DFT results

Task: estimate the transition-state theory on CCSD(T)//PBE0-D3(BJ) result for the gas-phase reaction Hf(OEt)4 + H2O → Hf(OH)(OEt)3 + EtOH (remark: not checked against measurements; the saddle lies below the separated products; the reactants first form a complex; the barrier from the reactants' complex may be much higher).
Answer: log10 of the rate per molecule in s⁻¹ under 100 Pa of the co-reactant (200 °C) 1.9, log10 of the rate per molecule in s⁻¹ under 100 Pa of the co-reactant (300 °C) 1.8 and log10 of the rate per molecule in s⁻¹ under 100 Pa of the co-reactant (400 °C) 1.7